First-principles data

C32H30Cu2N6O6 [P-1] / r²SCAN+rVV10 / linear pressure coefficient of Eg -7.7 meV/GPa / calculated V(dE_g/dV) 0.09 eV / calculated volume deformation potential of the minimum direct band gap 0.02 eV / bulk modulus 12.2 GPa
B2 Ni3 Y1 [P6/mmm] / r2SCAN meta-GGA / lightness (L*) 77 / color coordinate a* 0.00 / b* coordinate in CIELAB colour space 16 / chroma C* 16
Cr1 F6 Mn1 Sb1 [C2/c] / r²SCAN+U / principal EFG component Vzz at the Mn site 5.07 ×10²¹ V/m² / η of the EFG at Mn 0.39 / absolute value of eQV_zz/h at the manganese nucleus 40.5 MHz / maximum manganese nuclear quadrupole resonance (NQR) frequency 11.8 MHz / principal EFG component Vzz at the Cr site -3.01 ×10²¹ V/m² / η of the EFG at Cr 0.48
CsCl-type HfRu / r2SCAN meta-GGA / imaginary part of the interband dielectric function at 0.5 eV 21 / imaginary part of the interband dielectric function at 0.75 eV 34 / imaginary part of the interband dielectric function at 1 eV 25 / imaginary part of the interband dielectric function at 1.25 eV 22 / imaginary part of the interband dielectric function at 1.5 eV 20 / imaginary part of the interband dielectric function at 2 eV 24
As1 Ge3 Te4 [Imm2] / r²SCAN+rVV10 / volume-specific absorption cross-section σ_abs/V of a small sphere in H₂O (400–700 nm) 6.6 μm²/μm³ / volume-specific absorption cross-section σ_abs/V of a small sphere in H₂O (700–1350 nm) 1.8 μm²/μm³
Ca2 Pa1 S4 [Pbam] / r²SCAN shifted to the HSE06 gap / refractive index for 589 nm light polarised parallel to the a-axis 2.32 / refractive index along the b axis at 589 nm 2.37 / refractive index for 589 nm light polarised parallel to the c-axis 2.35
F5 O7 V4 [P1] / r²SCAN+U shifted to the HSE06 gap / calculated onset–gap separation (E_onset − E_gap) 0.04 eV / absorption threshold for vertical transitions at α = 10 μm⁻¹ 3.22 eV / absorption coefficient at 589 nm from direct transitions 0.00 per μm / ideal solar cell efficiency for a 0.5 μm thick absorber with direct absorption only 10.2 %
silver fluoride [P6_3/mmc] / r2SCAN meta-GGA / valence-band hole effective mass within the ab plane 8.1 mₑ / c-axis hole effective mass 0.78 mₑ
Sb3 Y1 Zn3 [P6_3/mmc] / r²SCAN+rVV10 / occupation n_4d per Y atom 2.0 / occupation n_3d per Zn atom 10 / occupied Zn 3d band centre relative to the VBM -7.90 eV / occupation n_5s per Sb atom 1.7 / occupied Sb 5s band centre relative to the VBM -10.05 eV / occupation n_5p per Sb atom 4.4
Al3 Ga2 Ti3 [Pmmm] / r2SCAN meta-GGA / lightness (L*) 77 / color coordinate a* 0.00 / b* coordinate in CIELAB colour space 3 / chroma C* 3
Pd14 Sb1 Y1 [P4/mmm] / r2SCAN meta-GGA / unscreened intraband plasma energy 3.24 eV / smallest principal value of unscreened ħω_p 2.90 eV / plasmonic quality factor −ε1/ε2 at 633 nm 0.45 / absorptance averaged over the solar spectrum in the opaque limit 35 % / light transmittance τv of a 10 nm layer 26 % / hyperbolic window width 0.00 eV
Ga4 Ni3 Rh1 Y2 [P-4m2] / r2SCAN meta-GGA / real relative permittivity (n² − k²) at 633 nm -6.5 / ε″(633 nm) 16